Formula	Case	Functional	Remark	Result
amorphous SiO2 with 4.1 OH/nm²	reaction [C8H17O3P]H* + MoCl5 → [C8H17O3P]MoCl4* + HCl at a full inhibitor layer of octylphosphonic acid (bound by OctPO3H2 + OH* → PC8H18O3* + H2O; 4.1 per nm²), less one molecule per cell,, supercell area of 1.45 nm²	HSE06-D3(BJ)//r2SCAN+rVV10	not checked against measurements; a chelated product may be lower; one patch of a glass that a learned potential made; the reference layer relaxed to a lower form; the slab has a lower form	reaction energy from the separated reactants to the separated products 0.86 eV
bare TiN(100)	reaction RuCpEt(CO)2 → Ru(C5H5)(CO)2* + Et* (RuCpEt(CO)2 = dicarbonyl(cyclopentadienyl)(ethyl)ruthenium), 1.16 nm² cell, gas at 10 Pa	transition-state theory on rev-vdW-DF2//r2SCAN+rVV10	this method missed its lab check on sticking probabilities; a structure isn't fully relaxed	log10 of the net turnover frequency in s⁻¹ at 150 °C, neglecting competing reactions 0.1; log10 of the net turnover frequency in s⁻¹ at 250 °C, neglecting competing reactions 0.1; log10 of the net turnover frequency in s⁻¹ at 350 °C, neglecting competing reactions -0.3; log10 of the net turnover frequency in s⁻¹ at 450 °C, neglecting competing reactions -2.1
amorphous HfO2 with 6.7 OH per nm²	reaction OH* + OctSH → C8H17S* + H2O (OctSH = 1-octanethiol), 2.39 nm² cell, gas at 10 Pa	transition-state theory on ωB97M-V//r2SCAN+rVV10	r2SCAN+rVV10 missed its lab check on sticking probabilities; a lower path may exist; one patch of a glass that a learned potential made	log10 of the net turnover frequency in s⁻¹ at 150 °C, neglecting competing reactions 1.1; log10 of the net turnover frequency in s⁻¹ at 250 °C, neglecting competing reactions 3.4; log10 of the net turnover frequency in s⁻¹ at 350 °C, neglecting competing reactions 3.1; log10 of the net turnover frequency in s⁻¹ at 450 °C, neglecting competing reactions 2.7
bare Cu(111)	reaction Hf(NMe2)4 → C8H23HfN4* + H* (by C-H scission; Hf(NMe2)4 = tetrakis(dimethylamido)hafnium) at a full inhibitor layer of butanoic acid (bound by nPrCOOH → C4H7O2* + ½ H2; 6.1 per nm²), 1.48 nm² cell, gas at 10 Pa	transition-state theory on rev-vdW-DF2//r2SCAN+rVV10	not checked against measurements; a surface atom is drawn up, over an unknown barrier; from a constrained structure, not a true saddle; the final products' energy is unknown; with estimated vibrations	log10 of the net turnover frequency in s⁻¹ at 150 °C, neglecting competing reactions -44.8; log10 of the net turnover frequency in s⁻¹ at 250 °C, neglecting competing reactions -37.3; log10 of the net turnover frequency in s⁻¹ at 350 °C, neglecting competing reactions -32.2
bare W(110)	reaction MoO2(acac)2 → MoO(acac)2* + O* (MoO2(acac)2 = bis(acetylacetonato)dioxomolybdenum) at a full inhibitor layer of (dimethylamino)trimethylsilane (bound by SiMe3(NMe2) → SiC5H14N* + ½ H2; 2.0 per nm²), 1.48 nm² cell	rev-vdW-DF2//r2SCAN+rVV10	not checked against measurements; the inhibitors move aside, over an unknown barrier	saddle-point energy relative to the isolated reactants -1.32 eV; ΔE‡ (from the adsorbed state) 0.76 eV; ΔETS, inhibited minus uninhibited surface, each at its best site 4.19 eV; E(adsorbed products) − E(separated reactants) -2.68 eV
Ru(0001), with a quarter layer of O in hcp hollows (2×2)	reaction MoO2Cl2 → MoO2Cl* + Cl* at a full inhibitor layer of aniline (bound by aniline → C6H6N* + ½ H2; 4.0 per nm²), 1.76 nm² cell	r2SCAN+rVV10	not checked against measurements; the inhibitors move aside, over an unknown barrier	E(adsorbed products) − E(separated reactants) 0.04 eV